DFT results

Q³ α-cristobalite SiO2(101) surface (4.9 SiOH nm⁻²), band of the O-H stretch of weakly hydrogen-bonded OH bonded to Si (one mode per cell) at the reacting site before the step O-SiH2I* + H2O → O-SiH2(OH)* + HI (earlier: SiH2I2 binds at O-H and loses I as HI), 1.6 nm² cell by rev-vdW-DF2 (remark: not checked against measurements) -> IR intensity per cell with the field normal to the surface 150 km/mol